crystal & case & method & ΔH(298 K) of reaction [eV] \\
\hline
reaction Rh(acac)(cod)(g) + 63/2 O3(g) → Rh(s) + 11 CO2(g) + 2 CO(g) + 63/2 O2(g) + 19/2 H2O(g) & acac: acetylacetonate, cod: 1,5-cyclooctadiene & CCSD(T) with measured sublimation enthalpies & -115.38 \\